Calculated properties

crystal	case	functional	remark	result
OSG (SiCOH) with two methyl groups per three Si atoms (modeled as Si27C18O45H54)	reaction Si-CH3 + HBr → Si-Br + CH4 of one molecule with one Si-CH3 bond, at one 1.83 Å bond picked for a low transition state, with the attacked Si bonded to 3 O and 1 C, and the leaving C to 3 H and 1 Si at angles of 110°, 110° and 113° to the bond	transition-state theory on r2SCAN+rVV10	not checked against measurements; the glass is a bond-switching model; no tunnelling or back reaction	log10 of the prefactor in s⁻¹ (including the zero-point term, 25 °C) 11.8; log10 of the rate constant in s⁻¹ (once the molecule is beside the bond, 400 °C) 0.8; log10 of the rate per bond in s⁻¹ (in equilibrium with the gas at 1 bar, 400 °C) -4.1; log10 of the prefactor in s⁻¹ (including the zero-point term, 400 °C) 12.3; log10 of the rate constant in s⁻¹ (once the molecule is beside the bond, 900 °C) 5.8; log10 of the rate per bond in s⁻¹ (in equilibrium with the gas at 1 bar, 900 °C) 0.2
the gas-phase ion-pair formation e⁻ + SiMe3(acac) → SiMe2(acac)⁺ + CH3⁻ + e⁻	acac: acetylacetonato	PBE0-D3(BJ)//ωB97X-D3(BJ)	not checked against measurements	thermochemical threshold energy at 0 K 7.27 eV
In_Te point defect in suspended monolayer 2H-MoTe2	-	r2SCAN+rVV10	not checked against measurements	formation energy when neutral (from solid In and solid Te) 2.38 eV
sublimation 1/2 Cu2(C5H10NSe2)4(s) → CuC10H20N2Se4(g) (C5H10NSe2 has SMILES CCN(CC)C(=[Se])[Se-])	molecular crystal, space group P21/c, 2 formula units per primitive cell	r2SCAN-D4//rev-vdW-DF2	the same calculation in rev-vdW-DF2 missed its lab check on differences between like compounds	static sublimation energy (no vibrations) 161.6 kJ/mol; sublimation enthalpy at 298 K (estimated as the static energy minus 2RT) 156.7 kJ/mol
wurtzite GaN with 8.33% Li and 8.33% P on the cation sublattice	stress-free, one quasi-random Ga40Li4P4N48 cell, single domain	HSE06	the same calculation in r2SCAN+rVV10 missed its lab check	piezoelectric constant d31 -1.3 pm/V; piezoelectric constant d15 -2.7 pm/V
elementary step Si(CH3)2* + * → SiCH3* + CH3* on Co(0001)	-	harmonic transition-state theory on rev-vdW-DF2	this method missed its lab check on barriers	log10 of the forward rate constant in s⁻¹ (200 °C) 7.5; log10 of the forward rate constant in s⁻¹ (300 °C) 8.4; log10 of the forward rate constant in s⁻¹ (400 °C) 9.0; log10 of the backward rate constant in s⁻¹ (300 °C, per site at unit coverages) 6.5
reaction cyclo[C(C(C)(CH2))CHCHC(CO)CHCH]* → cyclo[C(CC)CHCHC(CO)CHCH]* + CH2* on Ru(10-11)	-	RPBE//rev-vdW-DF2	-	activation barrier from the adsorbed reactant 1.03 eV
non-crystalline In–Ga–Zn oxide with [In]:[Ga]:[Zn] = 4:2:3	Zn atom (bonded to 4 O at 1.99 to 2.09 Å), defect-free, quenched sample 2	HSE06 on r2SCAN geometries	such values missed their lab check; a learned potential made the glass	quadrupole coupling C_Q of ⁶⁷Zn 21.4 MHz